When RuRh₃ in P6̄m2 is calculated with PBEsol, the lowest zone-centre optic mode frequency (negative when imaginary) is 107.7 cm⁻¹. When Pb₃Ge₂Se₂Te₃ in R3m is calculated with PBEsol, the lowest zone-centre optic mode frequency (negative when imaginary) is -26.29 cm⁻¹. When B33 NiTi in Cmcm (-1.5% biaxial strain in the (001) plane, other dimensions held) is calculated with r2SCAN, the lowest zone-centre optic mode frequency (negative when imaginary) is 159.5 cm⁻¹. When hexagonal Ni₃Sn (-2.4% uniaxial strain parallel to [11̄00]) is calculated with MACE-MPA-0 (machine-learned potential), the lowest zone-centre optic mode frequency (negative when imaginary) is 95.23 cm⁻¹. When ScGa2AlN4 in Cmmm is calculated with HSE06, the lowest zone-centre optic mode frequency (negative when imaginary) is 143.7 cm⁻¹. We ran r2SCAN on GaAl2As3 in P3m1 (+1% biaxial strain in the (10-10) plane) and found that its lowest zone-centre optic mode frequency (negative when imaginary) is 65.79 cm⁻¹, its κl,avg (300 K) is 44.11 W/(m·K), its lattice thermal conductivity κ⊥ (normal to c) at 300 K is 48.66 W/(m·K), its phonon thermal conductivity along the c-axis at 300 K is 35.01 W/(m·K) and its isotropic average of the lattice thermal conductivity tensor at 300 K in the absence of isotopic disorder is 44.73 W/(m·K). When CV₂ in P3̄m1 (-2.4% uniaxial strain parallel to [112̄0]) is calculated with GFN1-xTB (tight binding), the lowest zone-centre optic mode frequency (negative when imaginary) is 147.2 cm⁻¹. We ran r2SCAN on Mg2AlGa3O8 in R-3m (+4.5% shear strain between [11-20] and [1-100]) and found that its lowest zone-centre optic mode frequency (negative when imaginary) is 136.5 cm⁻¹, its mean clamped-ion dielectric constant is 3.305 and its long-wavelength refractive index n∞ averaged over polarisation directions is 1.818. When bismuth selenoiodide in P6₃mc is calculated with vdW-DF-cx, the lowest zone-centre optic mode frequency (negative when imaginary) is 21.75 cm⁻¹. We ran MACE-MPA-0 (machine-learned potential) on Cu₂ZnY₂Se₅ in Cm and found that its lowest zone-centre optic mode frequency (negative when imaginary) is 20.45 cm⁻¹. When Cu₂HgSnTe₄ in I4̄2m (shear strain of +2.25% between the [110] and [001] directions) is calculated with MACE-MPA-0 (machine-learned potential), the lowest zone-centre optic mode frequency (negative when imaginary) is 38.62 cm⁻¹. We ran PET-OMAD-S (machine-learned potential) on A15 Cr₃Ge and found that its lowest zone-centre optic mode frequency (negative when imaginary) is 156.5 cm⁻¹. We ran PBEsol on 6H-silicon carbide (+1% equibiaxial strain in (101̄0), other strain components zero) and found that its lowest zone-centre optic mode frequency (negative when imaginary) is 138.4 cm⁻¹, its mean clamped-ion dielectric constant is 7.239 and its long-wavelength refractive index n∞ averaged over polarisation directions is 2.690. Experiment gives unstrained SiC (6H, P63mc) an electronic permittivity of 6.7 (300 K) and a refractive index of 2.7. When Rb₂AgAsF₆ in Fm3̄m (in the Rb₂NaAsF₆ lattice) is calculated with r2SCAN+D3(BJ)-ATM, the lowest zone-centre optic mode frequency (negative when imaginary) is -69.85 cm⁻¹, the mean clamped-ion dielectric constant is 3.013, the long-wavelength refractive index n∞ averaged over polarisation directions is 1.736 and the birefringence n∥ − n⊥ relative to the optic axis is 0.000. When cadmium germanium phosphide chalcopyrite (biaxial ε∥ = +0.5%, (001) plane) is calculated with PBEsol, the lowest zone-centre optic mode frequency (negative when imaginary) is 60.39 cm⁻¹. We ran r2SCAN on SrCuAgSiSSe3 in P1 and found that its lowest zone-centre optic mode frequency (negative when imaginary) is 31.19 cm⁻¹. When Ti₄Mo in I4/m is calculated with EAM (force field), the lowest zone-centre optic mode frequency (negative when imaginary) is 153.1 cm⁻¹. When HfAlC₂ in P4/mmm (+1.2% uniaxial strain parallel to [001]) is calculated with r2SCAN, the lowest zone-centre optic mode frequency (negative when imaginary) is 169.7 cm⁻¹. When Ag₂AuTlTiSe₄ in P4̄2m is calculated with r2SCAN, the lowest zone-centre optic mode frequency (negative when imaginary) is 19.05 cm⁻¹. When In2Ga2NSb3 in P3m1 (+1.2% shear strain between [11-20] and [0001]) is calculated with r2SCAN, the lowest zone-centre optic mode frequency (negative when imaginary) is 28.71 cm⁻¹. When Bi₃O₄Cl in P4/mmm is calculated with LDA, the lowest zone-centre optic mode frequency (negative when imaginary) is 55.67 cm⁻¹, the mean clamped-ion dielectric constant is 6.484 and the long-wavelength refractive index n∞ averaged over polarisation directions is 2.546. When ZnIr2Te4 in Fd-3m is calculated with r2SCAN, the lowest zone-centre optic mode frequency (negative when imaginary) is 71.76 cm⁻¹, the κl,avg (300 K) is 11.90 W/(m·K) and the isotropic average of the lattice thermal conductivity tensor at 300 K in the absence of isotopic disorder is 12.22 W/(m·K). When Ru₃GeSi₂ in P4/mmm is calculated with PBEsol, the lowest zone-centre optic mode frequency (negative when imaginary) is 92.64 cm⁻¹, the phonon resistivity ρph perpendicular to c at T = 300 K is 4.766 μΩ cm, the c-axis resistivity due to electron-phonon scattering at 300 K is 5.313 μΩ cm, the total EPC strength λ is 0.169 and the electronic mean free path at T = 300 K is 34.96 nm. We ran r2SCAN on Ga₄Al₂N₄SbP in Cm (biaxial ε∥ = +1.5%, (100) plane) and found that its lowest zone-centre optic mode frequency (negative when imaginary) is 97.27 cm⁻¹.